Computed values

The reaction Zr(HCOO)3* + F* + HCOOH(g) → Zr(HCOO)4* + HF(g) at the added Zr atom (originally bonded to 6 F) on β-ZrF4(100) with one added ZrF4 unit (1.54 nm² cell) was studied in ωB97M-V//r2SCAN+rVV10 (remark: not checked against measurements), where its reaction energy of ligand uptake equals 0.10 eV.
The reaction Zr(OH)* + F* + H2O(g) → Zr(OH)2* + HF(g) at a top Zr atom (originally bonded to 6 F; already out on the surface, 6.4 Å from its lattice site) on fluorinated monoclinic ZrO2(-111), with 18.0 F per nm² (in a rebuilt form of the surface, 1.33 nm² cell) was studied in HSE06-D3(BJ)//r2SCAN+rVV10 (remark: not checked against measurements; a state may be metastable; includes a rearrangement of the surface; the surface has many rebuilt forms, and lower ones may exist; the surface is metastable, as it has a lower form), where its reaction energy of ligand uptake equals -0.02 eV.
Within rev-vdW-DF2//r2SCAN+rVV10, the reaction Cd* + F* + SiI4(g) → CdI* + SiFI3(g) at a top Cd atom (originally bonded to 7 F) on (111) CdF2 (simulation cell with a 1.50 nm² cross-section parallel to the surface) (remark: not checked against measurements) is found to have a reaction energy of ligand uptake of -1.68 eV.
The reaction Zr(OCH3)2* + F* + Si(CH3)3(OCH3)(g) → Zr(OCH3)3* + SiF(CH3)3(g) at a top Zr atom (originally bonded to 6 F) on amorphous ZrF4 (1.39 nm² cell) was studied in RPBE//r2SCAN+rVV10 (remark: not checked against measurements; a state may be metastable; one site of one small amorphous model), where its reaction energy of ligand uptake equals 0.11 eV.